{"formula": "AlIr", "sg": "Pm-3m, cubic", "case": "N_i center, another low site, N next to 4 Al and 2 Ir, 1.50 Å from the nearest ideal Ir site", "xc": "r2SCAN meta-GGA", "remark": "the real crystal is probably full of vacancies, unlike this ideal one", "N vibrational energy ħω (lowest of three modes, frozen host lattice) [meV]": 35, "energy quantum of the second-highest of the three localised nitrogen vibrations with the host held fixed [meV]": 44, "vibrational quantum hν of N in a rigid host (stiffest of three modes) [meV]": 115}